Formula & Symmetry & System & Method & Remark & Result & experimental value \\
\hline
P$_2$SeTe$_2$ & R-3m & - & SCAN & doubtful: the gap is so narrow that the bands may be inverted & hole mass (harmonic mean over directions) 0.216 m_e & - \\
AgAuSc & I4mm & uniaxial ε_[110] = +2%, ε$_⊥$ = 0 & r2SCAN & without LO-TO splitting & top optical phonon 212 cm⁻¹ & - \\
Ga$_6$NbTi & P4/mmm & - & LDA & - & energy of formation -0.42 eV per atom & - \\
Cd2SnO4 & Pbam & -2.4% biaxial strain in the (100) plane & MACE-MPA-0 (machine-learned potential) & without LO-TO splitting & top optical phonon 581 cm⁻¹ & - \\
Ba$_4$Ge$_4$MgZn$_3$ & I-42m & - & SevenNet-l3i5 (machine-learned potential) & - & volume 28.2 Å³ per atom & - \\
AlGa$_2$N$_3$ & I-4m2 & under 7.5 GPa & PET-OMAD-S (machine-learned potential) & - & volume 10.7 Å³ per atom & - \\
In3Ga2N4As & R3m & +1.5% uniaxial strain along [0001] & PET-OMAD-S (machine-learned potential) & - & energy relative to the unstrained cell 2.053 meV/atom; uniaxial stress, positive in tension 2.752 GPa & - \\
BiMn$_2$ & P4/nmm & - & PBEsol+SOC & not the ground state & net moment 1.67 μB per atom & - \\
Ba3CaSe4 & Cmmm & - & PBEsol & - & transverse speed of sound in a polycrystal 2.228 km/s; elastic Debye temperature 230.6 K & - \\
AsBa$_2$Li$_2$P & P-6m2 & - & PBEsol & - & energy of formation -0.97 eV per atom & - \\
post-perovskite calcium tin oxide & - & - & QSGW & - & calculated band gap 5.68 eV & CaSnO3 (orthorhombic perovskite): band gap = 4.4 eV \\
Co2Al3 & P-3m1 & - & r2SCAN & - & calculated band gap 0.00 eV & - \\
Na$_2$S$_3$SeTa$_2$ & P3m1 & - & r2SCAN+rVV10+SOC & - & energy of formation -1.35 eV per atom & - \\
As$_2$Ga$_5$P$_2$Sb & R3m & under 1.5 GPa & PBEsol & - & calculated band gap 0.00 eV & - \\
K$_2$O$_6$SnTa & Fm-3m & - & MS2 & - & volume 13.2 Å³ per atom & - \\
AlCo$_4$Nb & F-43m & - & rMS-RPBEl & - & density of states within about 0.2 eV of the Fermi level 1.159 states/eV per atom & - \\